Cu3 Ga4 La1 in P4/mmm, No. 123 was studied in HSE, where its average DOS within approximately ±0.4 eV of the Fermi level equals 0.384 states/eV per atom. Se substituting for Bi (4-fold site) in IrBi3O7 in Cmcm (1 in 12) was studied in GGA-PBEsol (remark: doubtful: the cell's symmetry or starting geometry may have kept it from a lower structure), where its average DOS within approximately ±0.4 eV of the Fermi level equals 0.352 states/eV per atom. The Be$_{Cu}$ defect (4-fold site) in paramelaconite (Cu$_4$O$_3$) (6.25% Be substitution) was studied in GGA-PBEsol (remark: doubtful: the cells may be in different spin or electronic states, so their differences needn't come from the stated change), where its average DOS within approximately ±0.4 eV of the Fermi level equals 0.357 states/eV per atom, its spin polarisation in the vicinity of the Fermi level equals -8.52 %, its net spin magnetisation per cell equals 1.264 μB and its maximum spin magnetic moment on a single atom equals 0.427 μB. Within r²SCAN, a neutral Zn vacancy in V2Co2Zn in P4/mbm (30-atom cell) is found to have an average DOS within approximately ±0.4 eV of the Fermi level of 0.790 states/eV per atom. Cl5 In1 La4 in C2/m, No. 12 was studied in r²SCAN, where its average DOS within approximately ±0.4 eV of the Fermi level equals 0.520 states/eV per atom. Within r²SCAN, Ti substituting for V in Nb2VO6 in P42/mnm (1 in 4) (remark: not the ground state) is found to have an average DOS within approximately ±0.4 eV of the Fermi level of 0.321 states/eV per atom, a spin polarisation in the vicinity of the Fermi level of 50.06 %, a net spin magnetisation per cell of 10.98 μB and a maximum spin magnetic moment on a single atom of 2.040 μB. Within GGA-PBEsol, Zr substituting for Sc in LaScTiIr2 in I-4m2 (1 in 5) (remark: doubtful: the average over energy may be far from the value at the Fermi level itself, and can even change the other way) is found to have an average DOS within approximately ±0.4 eV of the Fermi level of 0.894 states/eV per atom. Ti2SSe2Te in Pm was studied in vdW-DF-C09, where its average DOS within approximately ±0.4 eV of the Fermi level equals 0.385 states/eV per atom. Within r²SCAN, the Mn$_{Co}$ defect in Co1 Ni1 Ti1 Zn1 in I-4m2, No. 119 (substituted fraction x = 1/8) is found to have an average DOS within approximately ±0.4 eV of the Fermi level of 0.561 states/eV per atom. Within BEEF-vdW, Bi1 Co1 La4 Sb1 in Amm2, No. 38 is found to have an average DOS within approximately ±0.4 eV of the Fermi level of 0.805 states/eV per atom and a ΔH$_{mix}$ relative to La$_4$CoBi$_2$ (Cmmm) and La$_4$CoSb$_2$ (Cmmm) of 1.113 meV/atom. Within N12, Ni1 Pt2 V1 in F222, No. 22 is found to have an average DOS within approximately ±0.4 eV of the Fermi level of 1.068 states/eV per atom. As substituting for Ge (site 2 of 3) in Nb2W2Ge3Si5 in Pmm2 (1 in 6) was studied in GAM, where its average DOS within approximately ±0.4 eV of the Fermi level equals 0.265 states/eV per atom. Ag2 Co1 Se8 Sn3 in R-3m, No. 166 was studied in r²SCAN, where its average DOS within approximately ±0.4 eV of the Fermi level equals 0.188 states/eV per atom, its spin polarisation in the vicinity of the Fermi level equals 67.15 % and its maximum spin magnetic moment on a single atom equals 1.096 μB. Ga1 La1 N1 Pt1 in P4/nmm, No. 129 was studied in r²SCAN, where its average DOS within approximately ±0.4 eV of the Fermi level equals 0.315 states/eV per atom. Within r²SCAN+SOC, the V$_{Al}$ (q = 0) defect (site 3 of 3) in Al8 Co1 Hf2 in P4/mmm, No. 123 (33-site supercell) is found to have an average DOS within approximately ±0.4 eV of the Fermi level of 0.347 states/eV per atom. Within r²SCAN+SOC, the V$_{As}$ (q = 0) defect (site 1 of 2) in As4 S3 Si1 Y8 in R-3m, No. 166 (32-site supercell) is found to have an average DOS within approximately ±0.4 eV of the Fermi level of 0.286 states/eV per atom. The V$_{Pd}$ (q = 0) defect (next to 7 Au, 1 In and 4 Pd) in Au5 In1 Pd6 in Immm, No. 71 (36-site supercell) was studied in r²SCAN+SOC, where its average DOS within approximately ±0.4 eV of the Fermi level equals 0.430 states/eV per atom. Within TASK, the Cr$_{Ta}$ defect (6-fold site) in epsilon-tantalum(III) nitride in P-62m, No. 189 (5.56% Cr substitution) (remark: doubtful: the cells may differ in a second way, such as a distortion that only some of them made, so their differences needn't come from the stated change) is found to have an average DOS within approximately ±0.4 eV of the Fermi level of 0.142 states/eV per atom, a spin polarisation in the vicinity of the Fermi level of 39.84 %, a net spin magnetisation per cell of 2.439 μB and a maximum spin magnetic moment on a single atom of 3.055 μB. The N$_{i}$ (q = 0) defect in Cu6 Ge1 Zn5 in P2/m, No. 10 (24-site supercell) was studied in LDA, where its average DOS within approximately ±0.4 eV of the Fermi level equals 0.253 states/eV per atom. Within rVV10, the Nb$_{i}$ (q = 0) defect in Nb1 S8 V2 W1 in Pmm2, No. 25 (24-site supercell) is found to have an average DOS within approximately ±0.4 eV of the Fermi level of 0.322 states/eV per atom, a net spin magnetisation per cell of 0.000 μB and a maximum spin magnetic moment on a single atom of 0.000 μB. Within r²SCAN+rVV10, the Cu$_{Co}$ defect (8-fold site) in Co5 Si3 in P6$_3$/mcm, No. 193 (substituted fraction x = 1/20) (remark: doubtful: the cells may be in different spin or electronic states, so their differences needn't come from the stated change) is found to have an average DOS within approximately ±0.4 eV of the Fermi level of 0.488 states/eV per atom, a spin polarisation in the vicinity of the Fermi level of -40.32 %, a net spin magnetisation per cell of 17.62 μB and a maximum spin magnetic moment on a single atom of 1.278 μB. Cu2 Nb1 Ti2 W1 in P4mm, No. 99 was studied in LDA, where its average DOS within approximately ±0.4 eV of the Fermi level equals 0.769 states/eV per atom. Cu21 Ge1 Si2 in Immm, No. 71 was studied in WC, where its average DOS within approximately ±0.4 eV of the Fermi level equals 0.260 states/eV per atom. Within v2-sregTM, the Zr$_{V}$ defect in Cr1 S4 V2 in P-1, No. 2 (substituted fraction x = 1/8) (remark: doubtful) is found to have an average DOS within approximately ±0.4 eV of the Fermi level of 0.476 states/eV per atom, a spin polarisation in the vicinity of the Fermi level of -2.68 %, a net spin magnetisation per cell of 1.628 μB and a maximum spin magnetic moment on a single atom of 2.538 μB. Within HSE12s, Pb substituting for Zr in 1T-ZrTe2 in P-3m1 (5.56% Pb) is found to have an average DOS within approximately ±0.4 eV of the Fermi level of 0.203 states/eV per atom. Zr substituting for Ti in LaTi2Zn9 in R-3m (25% Zr) was studied in BEEF-vdW, where its average DOS within approximately ±0.4 eV of the Fermi level equals 0.544 states/eV per atom, its spin polarisation in the vicinity of the Fermi level equals -13.00 %, its net spin magnetisation per cell equals 5.096 μB and its maximum spin magnetic moment on a single atom equals 1.084 μB. The Pd$_{Co}$ defect in Co1 In1 Pt6 in Pmmm, No. 47 (substituted fraction x = 1/4) was studied in BEEF-vdW, where its average DOS within approximately ±0.4 eV of the Fermi level equals 1.004 states/eV per atom, its spin polarisation in the vicinity of the Fermi level equals -5.74 %, its net spin magnetisation per cell equals 2.774 μB and its maximum spin magnetic moment on a single atom equals 2.102 μB. Within rev-vdW-DF2, the C$_{P}$ defect in black elemental phosphorus in Cmce, No. 64 (substituted fraction x = 1/24) is found to have an average DOS within approximately ±0.4 eV of the Fermi level of 0.137 states/eV per atom. Within mBEEF, Mo1 Ti1 in Pmmn, No. 59 is found to have an average DOS within approximately ±0.4 eV of the Fermi level of 0.970 states/eV per atom. Within r²SCAN, the Nb$_{Pd}$ (q = 0) defect (site 4 of 4) in Mn1 Nb2 Pd9 in P4/mmm, No. 123 (24-site supercell) is found to have an average DOS within approximately ±0.4 eV of the Fermi level of 0.519 states/eV per atom, a spin polarisation in the vicinity of the Fermi level of 8.53 %, a net spin magnetisation per cell of 9.214 μB and a maximum spin magnetic moment on a single atom of 4.309 μB. Within LDA, the Ta$_{Ir}$ defect in Al3 Ir1 in P6$_3$/mmc, No. 194 (5.56% Ta substitution) is found to have an average DOS within approximately ±0.4 eV of the Fermi level of 0.215 states/eV per atom. Within vdW-DF-cx, the Si$_{Ru}$ (q = 0) defect (site 3 of 3) in Ru5 Si1 Ti4 in P4/mmm, No. 123 (40-site supercell) is found to have an average DOS within approximately ±0.4 eV of the Fermi level of 0.395 states/eV per atom.